First-principles data

formula; space group; case; theory; remark; result
GaN(10-10), with one NH2 on each top Ga and one H on each top N; -; etch step *Ga + *NH + HCl(g) + H2O(g) → *Ga-Cl + *NH-H + H2O(g) (HCl splitting its H-Cl bond over Ga and NH, with H2O as the proton's relay), 0.99 nm² cell; rev-vdW-DF2//r2SCAN+rVV10; not checked against measurements; overall reaction energy (isolated reactants to isolated products) 0.92 eV
4H-silicon carbide; -; zinc at the silicon position, Si(h) site, M = 2 μB (q = 0) and 1 μB (q = -1), metastable geometry in the 0 and -1 charge states; HISS; "the spin is unsure; such values missed their lab check"; "vertical emission energy for radiative capture of an electron by the defect in charge state 0 2.31 eV; E_opt (vertical), electron photoionization to the conduction band from charge -1 3.15 eV; vertical optical emission energy, defect to valence band, charge -1 before capture 0.53 eV; vertical optical ionization energy, hole to the valence band, initial charge state 0 1.37 eV"
zinc-blende indium phosphide; -; tin–vacancy defect pair (Sn_In–V_In), charge -2, atom: P with 3 In at 2.52 to 2.53 Å, 2.2 Å from the defect; PBEsol ΔSCF on r2SCAN geometries; "such values missed their lab check, which had only other elements; one k-point can split like atoms by about 0.3 eV"; ΔBE(P 2p) vs. defect-free bulk -0.95 eV
cubic ordered In₀.₂₅Al₀.₇₅As; #215; germanium at the arsenic position, ordered alloy; HSE06; not checked against measurements; lowest value of q among the stable charge states -1 e
hexagonal niobium disilicide (NbSi₂); #180; palladium at the niobium position, chemical-potential range limited by precipitation of the pure elements or by vacancies forming spontaneously, without other compounds as competing phases; r2SCAN; not checked against measurements; "heat of solution of bulk palladium at the Nb-rich limit 2.12 eV; heat of solution of bulk palladium at the Si-rich limit 0.52 eV"
β-Si₃N₄(0001) (6.0 NH₂/nm², 6.0 NH/nm²); -; "surface N atom (bonded to H and Si, and to Si of the adsorbate; donating an H bond to N; level with the adsorbate-free surface's top heavy atom) beside the adsorbed product of the step N-H* + SiH3(NSi2H6) → N-SiH2(NSi2H6)* + H2, surface coverage 0.67 nm⁻²"; r2SCAN ΔSCF on r2SCAN+rVV10 geometries; "its lab check passed, but had no case like this; the product may have lower forms"; "EB(N 1s) (adsorbate-free surface E_vac = 0, calibrated to one experimental line) 401.46 eV; XPS chemical shift of N 1s from the substrate component 1.04 eV; N 1s initial-state shift vs. the substrate line 0.64 eV; ΔBE_final(N 1s) vs. substrate peak 0.40 eV"
TaSi2; P6222; C40 structure, in shear on (11-20) along [0001], other stresses relaxed; r2SCAN; -; "d(Si–Si) (most elongated Si–Si bond, shear strain γ = 17.5%) 2.691 angstrom; d(Si–Si) (most elongated Si–Si bond, shear strain γ = 19.2%) 2.710 angstrom; d(Si–Si) (most elongated Si–Si bond, shear strain γ = 20.2%) 2.719 angstrom; d(Si–Si) (most elongated Si–Si bond, shear strain γ = 20.6%) 2.725 angstrom; d(Si–Si) (most elongated Si–Si bond, shear strain γ = 21%) 2.729 angstrom; d(Si–Si) (most elongated Si–Si bond, shear strain γ = 21.4%) 2.731 angstrom"
reaction AlCpCl* → AlCl* + (Cp)* on Al/Ru-terminated RuAl(110); -; -; RPBE//rev-vdW-DF2; "this method puts whole depositions too far uphill; an adsorbate's ring lies on the surface, and has nearly left its metal"; ΔE_rxn (species adsorbed separately) -0.42 eV
amorphous In-Zn oxide (In:Zn = 1:1); -; "Zn atom (neighbours O at 1.85, 1.93 and 2.02 Å; H at 1.86 Å; nearest metal Zn at 2.84 Å; 1.86 Å from the defect) at an O vacancy holding one H (charge +1; as H on metal; the missing O was bonded to 1 In and 3 Zn; nearest metals In at 1.8 Å, Zn at 2.1 Å, Zn at 2.3 Å, Zn at 3.1 Å and Zn at 3.3 Å)"; r2SCAN; "such values missed their lab check; a learned potential made the glass; includes a lasting rearrangement of the glass"; "⁶⁷Zn quadrupole coupling C_Q (eQV_zz/h) -31.1 MHz; EFG tensor asymmetry 0.67"
cubic nickel (Ni); #225; suspended (111)-oriented film, 3 nm in thickness,, number of atomic layers: 15, T: 300 K, transport axis: [12̄1]; RPBE on rescaled PBEsol geometries; not checked against measurements; "width-normalized ballistic conductance at ΔEF = -0.2 eV 56.4 G₀/nm; width-normalized ballistic conductance at ΔEF = -0.1 eV 57.2 G₀/nm; width-normalized ballistic conductance at ΔEF = +0.1 eV 59.6 G₀/nm; width-normalized ballistic conductance at ΔEF = +0.2 eV 52.8 G₀/nm"
atomic H adsorbed on Ru/Si-terminated CsCl-type RuSi(110) precovered with 6.2 P per nm²; -; 0.97 nm² cell; rev-vdW-DF2; -; nearest-neighbour H_ads–Ru_surf distance 1.63 angstrom
a-InZnO (In:Zn = 2:1); -; "Zn atom (bonded to 4 O; 2.37 Å from the defect) at interstitial H (charge -1; as H on metal; nearest metals Zn at 1.6 Å, Zn at 2.4 Å, In at 2.7 Å, In at 3.3 Å and In at 3.4 Å)"; LAK on r2SCAN geometries; "such values missed their lab check; a learned potential made the glass; usually not the lowest form at this charge; the sign means little, as η is near 1"; ⁶⁷Zn quadrupole coupling C_Q (eQV_zz/h) 38.7 MHz